Compound & Space group & Method & Total magnetic moment per atom [μB/atom] \\
\hline
HfAlAgSe$_{4}$ & P4$_{1}$22 & HSE06 & 0.00 \\
chalcopyrite BeCN$_{2}$ & - & r²SCAN+rVV10 & 0.00 \\
magnesium selenide & Cmcm & r²SCAN+rVV10 & 0.00 \\
Mg3CdV4F16 & Cmmm & r²SCAN+U & 0.00 \\
Cr$_{2}$GeO$_{6}$ & Pnma & r²SCAN & 0.44 \\
W$_{7}$Sb$_{8}$Se$_{14}$ & P3 & r²SCAN+D4 & 0.00 \\
Fe3Al3Si2 & P-1 & r²SCAN & 0.00 \\
Ga$_{7}$Pd$_{16}$Zr$_{6}$ & Fm$\bar{3}$m & r²SCAN & 0.00 \\